Simulation summary

crystal	symmetry	functional	result
rhombohedral Cs2 Cu1 K1 Rb2 Sb2	R-3m	r²SCAN+rVV10 shifted to the HSE06 gap	refractive index at 589 nm (across c) 3.18; refractive index at 589 nm (along c) 4.12
triclinic C11H14BrNO3S	P-1	r²SCAN+rVV10 shifted to the HSE06 gap	refractive index at 589 nm (at 50° from c) 1.61; refractive index at 589 nm (at 33° from a) 1.76; refractive index at 589 nm (at 30° from b) 1.85